r²SCAN+rVV10 gives BaMnCu3Ge3 (P4/nmm) a V/N of 18.2 Å3/atom.
r2SCAN predicts that EuRuIrAs2 (I-4m2) has a shear modulus μ of 31 GPa and a Young's modulus of 84 GPa.